[HSE03] SrMgAgSn2 in I-4m2, +3% uniaxial strain along [001]: electronic DOS in a window of about ±0.2 eV centered on the Fermi energy = 0.208 states/eV per atom, E_strained − E_unstrained = 5.664 meV per atom, uniaxial stress (+ tensile, − compressive) = 2.251 GPa
[LDA] Hf4Si2CN in P-3m1, No. 164: electronic DOS in a window of about ±0.2 eV centered on the Fermi energy = 0.348 states/eV per atom
[vdW-DF2] Ca2HfZrAs4 in P2/m, No. 10, on the lattice of Ca2HfZrP4: electronic DOS in a window of about ±0.2 eV centered on the Fermi energy = 0.129 states/eV per atom
[r²SCAN] ZrIr2Ga in I4/mmm, No. 139, on the lattice of TiIr2Ga: electronic DOS in a window of about ±0.2 eV centered on the Fermi energy = 0.206 states/eV per atom, average electron speed at the Fermi level = 9.145 10⁵ m/s, orientationally averaged unscreened plasma frequency = 5.763 eV, ωp (basal plane) = 2.306 eV, Drude plasma frequency for light polarized along c = 9.434 eV, direction-averaged ρλ = 14.27 10⁻¹⁶ Ω m²
[r2SCAN+rVV10] Cu8Ga in I4/mmm, on the lattice of Pd8Ga (remark: doubtful): electronic DOS in a window of about ±0.2 eV centered on the Fermi energy = 0.355 states/eV per atom
[HSE06] Cu3Sn2S2 in R-3m: electronic DOS in a window of about ±0.2 eV centered on the Fermi energy = 0.356 states/eV per atom
[HSE03] Al4NAs3 in Pmm2, No. 25, on the lattice of Ga4NAs3: electronic DOS in a window of about ±0.2 eV centered on the Fermi energy = 0.015 states/eV per atom
[HSE06] Ca2Pt2Ga in Immm, No. 71, on the lattice of Ca2Pt2Sn: electronic DOS in a window of about ±0.2 eV centered on the Fermi energy = 0.344 states/eV per atom
[PBEsol+SOC] TiMo3 in Fm-3m, No. 225: electronic DOS in a window of about ±0.2 eV centered on the Fermi energy = 0.770 states/eV per atom, average electron speed at the Fermi level = 5.725 10⁵ m/s
[rVV10] CaRu2GeAs in I4mm, No. 107: electronic DOS in a window of about ±0.2 eV centered on the Fermi energy = 0.578 states/eV per atom
[r²SCAN] CaLaCu in Cmcm, No. 63, on the lattice of CaLaNi: electronic DOS in a window of about ±0.2 eV centered on the Fermi energy = 0.945 states/eV per atom
[r²SCAN] Ge7Sn in Cm: electronic DOS in a window of about ±0.2 eV centered on the Fermi energy = 0.011 states/eV per atom
[r²SCAN] SrPt3Ag2 in P6/mmm, No. 191: electronic DOS in a window of about ±0.2 eV centered on the Fermi energy = 0.307 states/eV per atom, orientationally averaged unscreened plasma frequency = 4.412 eV, ωp (basal plane) = 4.548 eV, Drude plasma frequency for light polarized along c = 4.125 eV, direction-averaged ρλ = 18.29 10⁻¹⁶ Ω m², ab-plane ρ × λ = 16.69 10⁻¹⁶ Ω m²
[LDA+SOC] MgYIr2Ga2 in P-3m1, No. 164, +2% biaxial strain in the (0001) plane, other dimensions held: electronic DOS in a window of about ±0.2 eV centered on the Fermi energy = 0.330 states/eV per atom
[HSEsol] Zr4NiSn in I422, on the lattice of Zr4NiGe: electronic DOS in a window of about ±0.2 eV centered on the Fermi energy = 0.837 states/eV per atom
[HISS] Ti3Pt4 in I4/mmm, No. 139: electronic DOS in a window of about ±0.2 eV centered on the Fermi energy = 0.400 states/eV per atom
[WC] ScNiGe in P-62m, No. 189: electronic DOS in a window of about ±0.2 eV centered on the Fermi energy = 0.597 states/eV per atom
[PBEsol] Ag3Ga in Pm-3m, No. 221: electronic DOS in a window of about ±0.2 eV centered on the Fermi energy = 0.320 states/eV per atom, average electron speed at the Fermi level = 11.05 10⁵ m/s, G_Hill = 26.90 GPa, Hill Young's modulus EH = 74.66 GPa, elastic constant C11 = 126.7 GPa, elastic constant C12 = 102.8 GPa
[PBEsol] TiZrSSe3 in P3m1, No. 156, on the lattice of TiMoSSe3: electronic DOS in a window of about ±0.2 eV centered on the Fermi energy = 0.374 states/eV per atom
[AM05+SOC] Sn3Si7 in I-4m2, No. 119 (remark: doubtful: the average over energy may be far from the value at the Fermi level itself, and can even change the other way): electronic DOS in a window of about ±0.2 eV centered on the Fermi energy = 0.136 states/eV per atom
[r²SCAN] MoCuFeAl in P4mm, No. 99: electronic DOS in a window of about ±0.2 eV centered on the Fermi energy = 0.581 states/eV per atom, average electron speed at the Fermi level = 3.432 10⁵ m/s
[TASK] TiNiGa in P-62m, No. 189: electronic DOS in a window of about ±0.2 eV centered on the Fermi energy = 0.561 states/eV per atom
[PBEsol] Cu3Ag in P-6m2, No. 187: electronic DOS in a window of about ±0.2 eV centered on the Fermi energy = 0.315 states/eV per atom, average electron speed at the Fermi level = 10.40 10⁵ m/s, G_Hill = 47.30 GPa, Hill Young's modulus EH = 128.3 GPa, elastic constant C11 = 224.3 GPa, elastic constant C12 = 134.0 GPa
[PBEsol] Si2CGe in P63mc, -2.25% biaxial strain in the (0001) plane, other dimensions held: electronic DOS in a window of about ±0.2 eV centered on the Fermi energy = 0.245 states/eV per atom, E_strained − E_unstrained = 11.71 meV per atom, average in-plane stress (tensile positive) = -5.227 GPa
[MS1] Ti2MoGa in P4/mmm: electronic DOS in a window of about ±0.2 eV centered on the Fermi energy = 0.635 states/eV per atom, average electron speed at the Fermi level = 3.742 10⁵ m/s
[LDA] LaYSeTe in R3m, No. 160: electronic DOS in a window of about ±0.2 eV centered on the Fermi energy = 0.467 states/eV per atom, average electron speed at the Fermi level = 4.668 10⁵ m/s
[rMS-RPBEl] Sc4As3S in Cmmm, No. 65: electronic DOS in a window of about ±0.2 eV centered on the Fermi energy = 0.225 states/eV per atom
[HSE12] YNiSi2 in R-3m, No. 166: electronic DOS in a window of about ±0.2 eV centered on the Fermi energy = 0.226 states/eV per atom, average electron speed at the Fermi level = 8.333 10⁵ m/s
[HSE12s] MgAg2Cu in I4/mmm, No. 139, -1.2% biaxial strain in the (110) plane: electronic DOS in a window of about ±0.2 eV centered on the Fermi energy = 0.245 states/eV per atom, average electron speed at the Fermi level = 14.90 10⁵ m/s, E_strained − E_unstrained = 2.128 meV per atom, average in-plane stress (tensile positive) = -1.676 GPa
[BLYP] Ti3PtCo2 in P4/mmm, No. 123: electronic DOS in a window of about ±0.2 eV centered on the Fermi energy = 1.112 states/eV per atom, near-EF spin polarization = 18.56 %, largest local magnetic moment (spin contribution) = 0.442 μ_B
[HSE06] CoNi2 in I4/mmm, No. 139, +1% biaxial strain in the (001) plane: electronic DOS in a window of about ±0.2 eV centered on the Fermi energy = 0.299 states/eV per atom, near-EF spin polarization = -34.53 %, largest local magnetic moment (spin contribution) = 2.076 μ_B
[HISS] LaCd2HgSi in I4mm, No. 107: electronic DOS in a window of about ±0.2 eV centered on the Fermi energy = 0.198 states/eV per atom